With r²SCAN, we obtain for ordered Mg₀.₅Cd₀.₅S (#166) a distance to the next valence band of 0.00 eV.